Simulation summary

Within PET-MAD-S 1.6 (machine-learned potential), cubic TiRhAgSn (F-43m, no. 216) is found to have a volume of 16.7 Å³ per atom.
orthorhombic SrAuO2 (Cmmm, no. 65) was studied in MS2, where its calculated E_g equals 0.00 eV.
Within DFT (LDA), Cd2PbSiAs4 (I-42m) is found to have a D(E) averaged from about 0.2 eV below to about 0.2 eV above E_F of 0.217 states/eV per atom.
Ni2Ge (Pnma) was studied in LDA (VWN), where its D(E) averaged from about 0.4 eV below to about 0.4 eV above E_F equals 0.461 states/eV per atom.
cubic SiH4 (I-43m, no. 217) was studied in r²SCAN+D3(BJ), where its heat of formation equals 0.00 eV atom⁻¹.
cubic KBiHfTiO6 (F-43m, no. 216) was studied in DFT (LDA), where its heat of formation equals -2.84 eV atom⁻¹.
orthorhombic Ta3Co5 (Cmmm, no. 65) (-3.6% strain applied along the [010] axis) was studied in TM, where its D(E) averaged from about 0.2 eV below to about 0.2 eV above E_F equals 0.908 states/eV per atom.
triclinic PtS2Cl6 (P-1, no. 2) (at a pressure of 2 GPa) was studied in rev-vdW-DF2, where its volume equals 22.5 Å³ per atom.